Compound & Case & Functional & Bader charge of the reacting Cu atom at the transition state [e] & Bader charge of the reacting C atom at the transition state [e] & Bader charge of the reacting H atom at the transition state [e] \\
\hline
clean Cu(111) surface & reaction HfCp(NMe2)3 → C11H22HfN3* + H* (by C-H scission; HfCp(NMe2)3 = (cyclopentadienyl)tris(dimethylamido)hafnium) at a full inhibitor layer of HCOOH (bound by HCOOH → CHO2* + ½ H2; 6.7 per nm²), less one molecule per cell,, cell footprint 1.48 nm² & r²SCAN+rVV10 & 0.08 & 0.50 & -0.14 \\